Calculated properties

## amorphous Si3N4 with 4.3 NH2 and 4.3 NH per nm², reaction N-[C4H8O]* + Hf(NEtMe)4 → N-Hf(NEtMe)3* + [C4H8O]NEtMe* (Hf(NEtMe)4 = tetrakis(ethylmethylamido)hafnium) at a full inhibitor layer of butanal (bound by butanal → C4H8O*; 0.9 per nm²), 1.16 nm² cell
r²SCAN+rVV10 results
remark: not checked against measurements; an unconfirmed saddle; crowded by its periodic images; its edge-sharing tetrahedra may be unusually reactive; one patch of a glass that a learned potential made; the slab has a lower form
transition-state energy relative to the adsorbed state: 2.63 eV

## Cl-terminated Si(111), reaction H(g) + Cl* → HCl(g) (abstraction by a radical) at a surface Si atom, 1.15 nm² cell
HSE06-D3(BJ)//r²SCAN+rVV10 with a ωB97M-V cluster correction results
remark: r2SCAN+rVV10 missed its lab check on barriers
forward reaction barrier from the adsorbed state: 0.51 eV
ETS relative to separated reactants: 0.52 eV
ΔE‡_rev (adsorbed products): 1.12 eV
effective energy barrier including the desorption step (largest climb from any state to any later state): 0.52 eV

## amorphous SiO2 with 1.4 × 10¹⁴ free OH groups/cm², etch step (*O)SiF3 + HF(g) + H2O(g) → *OH + H2O(g) + SiF4(g) (HF breaking the last Si-O back bond, with H2O as the proton's relay; once the site has reacted with 2 HF), at the Si that starts bonded to F at 1.56, F at 1.57, F at 1.58 and O at 1.59 Å, whose 1.59 Å bond breaks, 1.45 nm² cell
r²SCAN+rVV10 results
remark: this method missed its lab check on barriers; a higher saddle may lie on the way; a lower adsorbed state, with the proton already passed, may exist; one patch of a glass that a learned potential made; one site of one small amorphous model; the saddle covers only a later part of the step; the surface is metastable, as it has a lower form
ΔE‡ relative to the adsorbed reactants: 1.00 eV
overall Ea (max. rise from any state to a later one, incl. desorption): 1.74 eV

## otherwise clean Si(001)-2×1, with one Ge atom in the nearest like top site that isn't bonded to the site, reaction H* + H* → H2(g) (recombinative desorption) at neighbouring atoms of two dimers in one row (Si-H and Si-H), 2.36 nm² cell
r²SCAN+rVV10 results
remark: this method missed its lab check on barriers; a bare dimer is flat rather than buckled in some state
activation energy barrier (Ea): 2.26 eV
ΔE‡_rev (adsorbed products): 0.13 eV